Computed values

tetragonal Ti-Zn-Al compound Ti2ZnAl (P4/mmm, No. 123) / r2SCAN / volumetric mass density 4.94 g/cm^3 / E_compound − E_competing phases 1 meV/atom / atomization energy per atom 3.96 eV atom⁻¹ / total DOS at the Fermi energy 0.45 per eV per atom
orthorhombic barium aluminum germanide (Ba2AlGe2) (Immm, No. 71), (110) facet / r2SCAN / specific surface energy 0.5 J/m^2